DFT results

| compound | symmetry | case | method | total magnetic moment per atom [μB/atom] |
|---|---|---|---|---|
| Ni$_{2}$Cu | P$\bar{3}$m1 | +1.5% biaxial strain in the (0001) plane | LDA (VWN) | 0.29 |